Computed values

PBE gives Ca1 O6 Sr1 Ti2 (space group Fm-3m) a B_0 of 172 GPa.
PET-OMat-S (machine-learned potential) predicts that Be2 Se3 Te3 Zn4 (space group Cm) has a B_0 of 53 GPa.
PBEsol gives Sr3Ca4La (space group Im-3m) a B_0 of 17 GPa.
PBEsol gives CdZrSb2 (space group P3m1) a B_0 of 44 GPa.